First-principles data

Task: estimate the HSE result for Au3GeBi2 (I4/mmm).
Answer: density of states within about 0.2 eV of the Fermi level 0.379 states/eV per atom